Within DFT-LDA, CuGa3As2Te2 [P-4m2] (remark: doubtful: the gap is so narrow that the bands may be crossed or inverted) is found to have a calculated band gap of 0.04 eV.

Within hybrid DFT (HSE06), SnSTe [C2/m, No. 12] (-0.8% biaxial strain in the (100) plane) is found to have a calculated band gap of 0.00 eV.

lead dioxide [I4/m, No. 87] was studied in hybrid DFT (HSE06), where its calculated band gap equals 1.49 eV. In the lab, PbO2 (β, P42/mnm) shows an optical gap of 1.7 eV.

Within PBE0-1/3, ScSrBaSbO<sub>6</sub> [Cm, No. 8] is found to have a calculated band gap of 7.45 eV.